Calculated properties

Compound  System  Method  Minimum O-Cu distance between adsorbate O and surface Cu [Å]
acetylacetone (enol) adsorbed on bare Cu(110)  coverage 0.93 per nm², intact  vdW-DF2  2.22